Calculated properties

At the PBE+D3(BJ) level, S4 Sn1 V1 (P3m1) shows a net magnetic moment μ of 0.17 μ_B/atom. At the GGA-PBE level, Cr1 Se2 Ti1 (P-3m1) (remark: doubtful) shows a net magnetic moment μ of 0.99 μ_B/atom. At the r²SCAN level, a sheet of NiCl2 (-1.2% biaxial strain in its plane) shows a net magnetic moment μ of 0.67 μ_B/atom. According to GGA-PBE, Ni5 Pd2 Pt1 (Cmmm) (in the Fe2PtNi5 lattice) has a net magnetic moment μ of 0.52 μ_B/atom. At the GGA-PBEsol level, α-Sr2VO4 (I4/mmm) ((110) plane strained biaxially by +0.75%) shows a net magnetic moment μ of 0.12 μ_B/atom. According to GGA-PBE, GdCuPb (P63/mmc) has a net magnetic moment μ of 2.36 μ_B/atom. At the GGA-PBE level, N3 V1 Zr2 (I4/mmm) (in the HfZr2N3 lattice) shows a net magnetic moment μ of 0.32 μ_B/atom. According to r²SCAN, Li2 Mn3 O8 V1 (Cmc2_1) has a net magnetic moment μ of 0.86 μ_B/atom. At the vdW-DF2 level, Mn1 Te1 (Cmc2_1) (uniaxial strain ε = +0.75% along [010]) shows a net magnetic moment μ of 0.00 μ_B/atom. At the GGA-PBEsol level, Co1 La2 O6 Zr1 (P4/mmm) (in the La2CoTiO6 lattice) shows a net magnetic moment μ of 0.03 μ_B/atom. According to r²SCAN, CuZn3O4 (C2/m) has a net magnetic moment μ of 0.12 μ_B/atom. According to revPBE, Co1 Mn1 S1 (F-43m) has a net magnetic moment μ of 1.33 μ_B/atom.